DFT results

Li2CuSb in F-43m was studied in r2SCAN+rVV10, where its density equals 5.36 g/cm^3, its E_compound − E_competing phases equals 32 meV per atom and its cohesion energy equals 3.01 eV per atom. Within RPBE, a Ga2SbTe3(010) slab in Immm (remark: relaxed again to a volume 9% larger than its try's) is found to have a RPBE adsorption energy of CO of -0.01 eV. Within hybrid DFT (HSE06), BaZr2F10 in C2/c is found to have a calculated E_gap of 8.30 eV. Within DFT (r2SCAN), the S_i defect in half-Heusler NiZnSb is found to have a ΔV on adding one S atom of 31.8 Å³ and a ΔM_tot of the cell on adding one S atom of 0.00 μ_B. an Y2Co5B4(011) slab in Fmmm was studied in DFT (r2SCAN), where its surface energy equals 2.34 J/m2. a hexagonal chromium disilicide(11-20) slab (spin polarization neglected) was studied in DFT (r2SCAN), where its surface energy equals 2.26 J/m2. Within r2SCAN+rVV10, Ba2SrIrO6 in C2/m is found to have a density of 6.98 g/cm^3, an E_compound − E_competing phases of -58 meV per atom and a cohesion energy of 5.48 eV per atom. Mg3Al14O24 in Cm was studied in r2SCAN+rVV10, where its formation energy equals -3.31 eV per atom. Within DFT (r2SCAN), Cu16Zn7NiSn8Se24S8 in P1 is found to have a total magnetic moment per atom of 0.00 μB/atom. Within DFT (r2SCAN), an AgMg15Si16O48(010) slab in Cmm2 is found to have a surface energy of 0.82 J/m2. AuGa in Pnma was studied in DFT (r2SCAN), where its bulk elastic modulus equals 101 GPa. Within DFT (r2SCAN), the (001) surface of Ta5W3 in P4/mmm (remark: on the second side of (001), next to Ta) is found to have a r2SCAN CH4(g) dissociative chemisorption barrier of 0.622 eV, a CH4 dissociated-state energy with the fragments next to each other (r2SCAN meta-GGA) of -0.91 eV and a r²SCAN transition state energy for dissociative chemisorption of CH4 of 0.62 eV.